Simulation summary

Within r²SCAN, a Zn atom (with a share of the trapped electrons; neighbours O at 1.85, 2.08 and 2.13 Å; nearest metal In at 2.53 Å; 4.87 Å from the defect) at interstitial H (charge -1; as a hydroxyl; nearest metals Zn at 2.1 Å, Ga at 2.3 Å, Ga at 2.5 Å, In at 2.9 Å and In at 3.2 Å) in InGaZnO₄ quenched into the amorphous state at 270 K ps⁻¹ (remark: not checked against measurements; a learned potential made the glass; metals trap two of the electrons, and in HSE06 such forms are almost never as stable as charge +1; includes a lasting rearrangement of the glass; without the cell's charged background, about 0.2 eV higher per unit of positive charge; with the core hole its sign may differ) is found to have an initial-state ΔBE(Zn 1s) vs. the Zn mean in the defect-free film of 1.11 eV and an initial-state chemical shift of the Zn 1s XPS binding energy from the same atom's defect-free value of 0.81 eV.
A complex of a substitutional cadmium impurity at the gallium site and a nitrogen vacancy defect in gallium nitride (spin-polarized, total moment 1 μB at charge state +1 and 0 μB at charge state 0) was studied in HISS (remark: one charge is never the lowest (negative U); such barriers missed their lab check, and real ones can be far lower), where its classical barrier for electron capture at charge state +1 (configuration-coordinate diagram) equals 1.12 eV, its nonradiative electron capture barrier in the Marcus approximation, charge state +1 before capture equals 1.26 eV and its Marcus hole-capture barrier, q = 0 equals 0.00 eV.